DFT results

With DFT-PBEsol, we obtain for the (010) ordered Ga0.4Al0.6As0.6Sb0.4 surface (Imm2, orthorhombic) (8.3 Å thick film) a CBM depth below vacuum of 4.18 eV.

With DFT-r2SCAN, we obtain for Lu substituting for Y (next to 1 Sc, 8 Y and 4 Zn) in Y2ScZn (P4mm) (1 in 16) an electronic density of states near the Fermi level (within about 0.4 eV) of 1.164 states/eV per atom.

Calculations on Pt substituting for Cu in Rh4CuZnGa2 (P4/mmm) (1 in 4) with DFT-HSE06 yield an electronic density of states near the Fermi level (within about 0.4 eV) of 0.390 states/eV per atom.

Calculations on a Te-on-Se substitution (Te_Se) (site 3 of 4) in ReMo3S4Se4 (P3m1, trigonal) (site fraction 1/12) with rVV10 yield a ΔE_sub of 0.78 eV.

Calculations on the (101) AlCu4Sc5 surface (P4/mmm, tetragonal) (12.6 Å thick film) with r²SCAN+D3(BJ)-ATM yield a surface formation energy of 1.92 J/m².

With SevenNet-0 (machine-learned potential), we obtain for ordered AlAs0.125P0.375Sb0.5 (C2, monoclinic) a compression modulus of 69 GPa.

Calculations on the (10-10) SrSiV2O8 surface (P-3, trigonal) (9.2 Å thick film) with DFT-r2SCAN yield an ionization potential (IP) of 8.67 eV.

Calculations on Li8TeSe3O16 (P2, monoclinic) with DFT-PBEsol yield an isotropic aggregate VS of 3.344 km s⁻¹ and a Debye temperature ΘD from the average sound velocity of 512.8 K.

Calculations on a (110) film of HfPdCu (about 7 Å thick, with Co for the outermost Cu) with DFT-PBEsol yield a vacuum work function of 4.36 eV.

Calculations on a neutral Cu-site vacancy (V_Cu) in CuH3NCl (I213, cubic) (periodic cell with 48 atoms) with DFT-r2SCAN yield a calculated maximum bandgap in the neighbourhood of the Fermi energy of 2.953 eV and a calculated E_gap (HOMO-LUMO) of 0.000 eV.

With DFT (LDA), we obtain for AlCoTi (Cmcm, orthorhombic) an electronic density of states near the Fermi level (within about 0.2 eV) of 0.752 states/eV per atom.

With DFT-HSE06, we obtain for the (11-20) Al2GaB2As5 surface (R3m, rhombohedral) (7.5 Å thick film) a calculated lowest direct band-gap energy E_dir of 1.732 eV.

Calculations on an In-on-Si substitution (In_Si) (site 3 of 3) in Ir3Y2Si5 (C2/c, monoclinic) (site fraction 1/20) with r²SCAN+rVV10+SOC (remark: doubtful: it includes the strain energy of another functional's geometry) yield a ΔE_sub of 1.71 eV.

With DFT-PBEsol, we obtain for the (100) surface of SrRhGa (P4/nmm) (4.4 Å film) (remark: doubtful) an electronic density of states near the Fermi level (within about 0.2 eV) of 0.666 states/eV per atom.

With DFT-r2SCAN, we obtain for the (010) Cd2BaK2Te4 surface (C2/m, monoclinic) (4.6 Å thick film) a calculated lowest direct band-gap energy E_dir of 2.289 eV.

With DFT-r2SCAN, we obtain for a Pt-on-Au substitution (Pt_Au) in A15 AuTa3 (site fraction 1/8) an electronic density of states near the Fermi level (within about 0.4 eV) of 1.040 states/eV per atom.

With DFT-PBEsol, we obtain for the (100) Sn5Mo surface (I4/mcm, tetragonal) (7.1 Å thick film) a surface formation energy of 0.84 J/m².

Calculations on Ga2HgPo4 (I-42m, tetragonal) with DFT-PBEsol yield a G_Hill of 12.73 GPa, a Young's modulus E in the Hill approximation of 33.80 GPa, a single-crystal elastic constant C11 of 47.82 GPa, a single-crystal elastic constant C12 of 35.57 GPa, a single-crystal elastic constant C13 of 23.75 GPa and a single-crystal elastic constant C33 of 39.35 GPa.

With rev-vdW-DF2, we obtain for HgMnF6 (C2/m) a largest local spin magnetic moment μ_spin of 2.700 μ_B.

Calculations on a Pb-on-Sr substitution (Pb_Sr) in Sr2CuO3 (distrontium cuprate) (Immm, orthorhombic) (site fraction 1/10) with mTASK yield an electronic density of states near the Fermi level (within about 0.4 eV) of 0.114 states/eV per atom.

With DFT-PBEsol, we obtain for SnCu2LaSb (Cmme, orthorhombic) an electronic density of states near the Fermi level (within about 0.4 eV) of 0.225 states/eV per atom.

With PET-OMat-S (machine-learned potential), we obtain for the (010) AlGa2PAs2 surface (Imm2, orthorhombic) (7.9 Å thick film) a surface formation energy of 0.65 J/m².

Calculations on an As-on-C substitution (As_C) in Sc4C3 (I-43d, cubic) (site fraction 1/12) with r²SCAN+D3(BJ)-ATM yield a ΔE_sub of 0.08 eV.

With DFT-r2SCAN, we obtain for the (001) Mo6Nb2Ti surface (P-1, triclinic) (15.1 Å thick film) an electronic density of states near the Fermi level (within about 0.2 eV) of 0.762 states/eV per atom.

With DFT (LDA), we obtain for a Ca-on-Ba substitution (Ca_Ba) in WCdBa2O6 (I4/m, tetragonal) (site fraction 1/6) (remark: doubtful: it includes the strain energy of another functional's geometry) a ΔE_sub of 0.65 eV.

With DFT-r2SCAN, we obtain for a neutral O vacancy (3-fold site) in TbC3O6H3 (R3m) (26-atom cell) an electronic density of states near the Fermi level (within about 0.4 eV) of 0.170 states/eV per atom, a spin polarization around the Fermi energy of -84.52 %, a net spin magnetic moment per cell of 12 μ_B and a largest local spin magnetic moment μ_spin of 5.820 μ_B.

With rVV10, we obtain for a sheet of Pd5BiSe2 (I4/mmm) (3 layers) a cleaving energy of 0.63 J/m².

With rev-vdW-DF2, we obtain for the (11-20) ordered In0.5Ga0.5P surface (P3m1, trigonal) (6.0 Å thick film) an ionization potential (IP) of 5.68 eV.

Calculations on the (110) Al4RhRu3 surface (P4/mmm, tetragonal) (4.2 Å thick film) with SOGGA yield an electronic density of states near the Fermi level (within about 0.2 eV) of 1.286 states/eV per atom.

With DFT-HSE06, we obtain for the (101) NiTiGe2 surface (P4/nmm, tetragonal) (10.1 Å thick film) (remark: doubtful: it includes the strain energy of another functional's geometry) a surface formation energy of 1.64 J/m².

Calculations on neutral Nb on the Hf site (Nb_Hf) (next to 2 C and 4 N) in Nb2Hf2CN3 (P4/mmm, tetragonal) (periodic cell with 32 atoms) with GAM yield an electronic density of states near the Fermi level (within about 0.4 eV) of 0.407 states/eV per atom.

With DFT-PBEsol, we obtain for a neutral Br-on-Cl antisite in CsAgBr2Cl (I4/mmm) (30-atom cell, from the pure elements) an energy of formation of 0.13 eV.